DFT results

Crystal, Symmetry, System, Method, Energy given off on taking up solid HfO2 [eV per formula unit of HfO₂], HfO2 uptake by weight in the first reaction step [%], Energy released on O2 uptake [eV per molecule], O2 uptake by weight in the first reaction step [%]
Ti2W3N5, #40, species: HfO2 O2, DFT (r2SCAN), 0, 0.00, 6.98, 6.7